{"compound": "monoclinic HfSe3 (001)/rhombohedral B6P (10-11) junction", "method": "r²SCAN+rVV10", "shortest film–substrate distance [Å]": 1.96, "interfacial dipole shift [eV]": -0.71}
{"compound": "Fd-3m PrMg2(100) on F-43m ZnSe(100)", "method": "r²SCAN+rVV10", "remark": "this method failed a lab check: work of separation", "W_sep [J/m²]": 1.60}
{"compound": "Sr/CdSe (0001) Schottky contact", "method": "DFT (r2SCAN)", "specific interface energy γ_i [J/m²]": -3.84}
{"compound": "film of cubic GaAs (100) on B3 BeTe (100), fit 2", "method": "r²SCAN+rVV10", "remark": "this method missed its lab check", "conduction-band edge of GaAs above that of BeTe [eV]": -1.23}
{"compound": "bilayer AgC2N2H2S2Cl", "method": "r²SCAN+rVV10", "work of separation W_sep [J/m²]": 0.314, "shear stiffness per unit area [GPa/nm]": 15.7, "vertical distance between the layers' facing surface atoms [Å]": 0.976}
{"compound": "interface of CdS0.5625Se0.4375 with Zn0.1875Mg0.8125Se (substrate: InP(001))", "method": "HSE06+SOC", "conduction-band edge of Zn0.1875Mg0.8125Se above that of CdS0.5625Se0.4375 [eV]": 1.111, "valence-band edge of CdS0.5625Se0.4375 above that of Zn0.1875Mg0.8125Se [eV]": 0.412, "calculated E_g(CdS0.5625Se0.4375) [eV]": 1.697, "calculated E_g(Zn0.1875Mg0.8125Se) [eV]": 3.220}
{"compound": "Na (110)/LiTaO3 (10−10) (lithium niobate structure) stack", "method": "r²SCAN+rVV10", "remark": "this method failed its lab check", "W_sep [J/m²]": 0.67, "work of adhesion W_ad (at most 2γ_metal) [J/m²]": 0.53, "Young's contact angle [°]": 0}
{"compound": "MgCu2-type HfMo2 (100) on an orthorhombic AlInN2 (010) [wurtzite (10-10)] substrate", "method": "r²SCAN+rVV10 with HSE06 band edges", "remark": "this method failed a lab check: a barrier's change between two metals on one substrate", "electron injection barrier [eV]": 0.55, "hole injection barrier [eV]": 1.96}
{"compound": "MgIr2/AlN (10-10) Schottky contact", "method": "DFT (r2SCAN)", "specific interface energy γ_i [J/m²]": 2.12}
{"compound": "monoclinic Cu2SnS3 (010)/monoclinic As2Te3 (001) junction", "method": "r²SCAN+rVV10", "W_sep [J/m²]": 0.40, "shortest film–substrate distance [Å]": 2.50, "interfacial dipole shift [eV]": 0.29}
{"compound": "cubic LaRh2 (100)/cubic RuS2 (100) junction", "method": "r²SCAN+rVV10", "shortest film–substrate distance [Å]": 2.25, "interfacial dipole shift [eV]": -1.28}
{"compound": "ScPt/c-BN (001) Schottky contact", "method": "DFT (r2SCAN)", "specific interface energy γ_i [J/m²]": 2.97}
{"compound": "cubic CoAl2O4 (110)/tetragonal InGaP2 (112) [zincblende (110)] junction", "method": "r²SCAN+rVV10", "W_sep [J/m²]": 1.28, "shortest film–substrate distance [Å]": 1.92, "interfacial dipole shift [eV]": -0.08}
{"compound": "F-43m AlSb(110) on I-42d CuInTe2(110)", "method": "r²SCAN+rVV10 with HSE06 band edges", "valence-band edge of AlSb above that of CuInTe2 [eV]": -0.06}
{"compound": "Fm-3m CdO(100) on Immm Li2PdO2(001)", "method": "r²SCAN+rVV10 with HSE06 band edges", "valence-band edge of CdO above that of Li2PdO2 [eV]": -0.18, "conduction-band edge of CdO above that of Li2PdO2 [eV]": -2.55}
{"compound": "tetragonal TiAl (101)/TiSi2 (010) (Fddd) junction", "method": "r²SCAN+rVV10", "W_sep [J/m²]": 3.25, "shortest film–substrate distance [Å]": 2.45, "work function difference (TiAl minus TiSi2) [eV]": 0.04}
{"compound": "triclinic Fe3Al2Si3 (001)/tetragonal Th2N2Te (101) junction", "method": "r²SCAN+rVV10", "W_sep [J/m²]": 2.20, "shortest film–substrate distance [Å]": 1.91, "interfacial dipole shift [eV]": 2.22}
{"compound": "ZrOs/α-Ga2O3 (0001) Schottky contact", "method": "r²SCAN with HSE06 band edges", "remark": "this method failed its lab check", "electron injection barrier [eV]": 0.03, "hole injection barrier [eV]": 4.60}
{"compound": "Nb (110)/Ti-terminated Ti2SC (0001) (211 MAX structure) stack", "method": "r²SCAN+rVV10", "W_sep [J/m²]": 4.15, "work of adhesion W_ad (at most 2γ_metal) [J/m²]": 4.15, "Young's contact angle [°]": 48, "interfacial separation [Å]": 2.53}
{"compound": "film of tetragonal AgAlSe2 (101) on rhombohedral NaRhO2 (10-14)", "method": "r²SCAN+rVV10 with HSE06 band edges", "valence-band edge of AgAlSe2 above that of NaRhO2 [eV]": 0.14, "conduction-band edge of AgAlSe2 above that of NaRhO2 [eV]": -0.80}
{"compound": "amorphous Ga0.6Ta0.4O1.16N0.5 on GaN", "method": "DFT (r2SCAN)", "remark": "a learned potential made the glass", "gate dielectric density [g/cm3]": 6.420, "high-frequency dielectric constant of the insulator": 4.376}
{"compound": "Fd-3m PrPt2(110) on Pm-3m PrMg(110)", "method": "r²SCAN+rVV10", "W_sep [J/m²]": 2.94, "shortest film–substrate distance [Å]": 2.61, "work function difference (PrPt2 minus PrMg) [eV]": 0.10}
{"compound": "K (110)/YOF (0001) (rhombohedral oxyfluoride structure) stack", "method": "r²SCAN+rVV10 with HSE06 band edges", "electron injection barrier [eV]": 1.01}
{"compound": "Ho on InGaP2(001)", "method": "DFT (r2SCAN)", "specific interface energy γ_i [J/m²]": -3.76}